Computed values

Calculations on tetragonal AlO6ScY2 [P4/mmm] with SevenNet-0 (machine-learned potential) yield a lowest optical phonon frequency at Γ (imaginary shown as negative) of -220.9 cm-1.

Calculations on trigonal ordered ZnS0.75Te0.25 [P3m1] with Stillinger-Weber (force field) yield a lowest optical phonon frequency at Γ (imaginary shown as negative) of 55.13 cm-1.

Calculations on cubic CaGa2 [Fd-3m] with PET-OMat-S (machine-learned potential) yield a lowest optical phonon frequency at Γ (imaginary shown as negative) of 91.47 cm-1.

With PET-OMAD-S (machine-learned potential), we obtain for a 2D form of platinum ditelluride (ε_biax = +1% in plane) a lowest optical phonon frequency at Γ (imaginary shown as negative) of 130.5 cm-1.

With DFT-PBEsol, we obtain for tetragonal BiO2ScTe [I4mm] (biaxially strained by -3% in the (110) plane) a lowest optical phonon frequency at Γ (imaginary shown as negative) of 60.09 cm-1.

Calculations on orthorhombic O6Pb2SnTi [Imm2] with MACE-MPA-0 (machine-learned potential) yield a lowest optical phonon frequency at Γ (imaginary shown as negative) of -42.00 cm-1.

With rVV10, we obtain for rhombohedral ordered Si0.5Ge0.25Sn0.25 [R3m] a lowest optical phonon frequency at Γ (imaginary shown as negative) of 60.48 cm-1.

Calculations on 2H-Si0.5Ge0.5 (ε_biax = +2.4% in the (11-20) plane, all other strains zero) with PET-OMAD-S (machine-learned potential) yield a lowest optical phonon frequency at Γ (imaginary shown as negative) of 75.76 cm-1.

With rev-vdW-DF2, we obtain for tetragonal CdCuO2 [P4/mmm] a lowest optical phonon frequency at Γ (imaginary shown as negative) of -185.7 cm-1.

With MACE-MPA-0 (machine-learned potential), we obtain for orthorhombic Fe3Pd2Re3 [Amm2] a lowest optical phonon frequency at Γ (imaginary shown as negative) of 81.16 cm-1.

With PET-OMat-S (machine-learned potential), we obtain for monoclinic Hf5N6Nb [P2/m] a lowest optical phonon frequency at Γ (imaginary shown as negative) of 91.79 cm-1.

With SevenNet-0 (machine-learned potential), we obtain for monoclinic C2O6Sn [C2] a lowest optical phonon frequency at Γ (imaginary shown as negative) of 97.68 cm-1.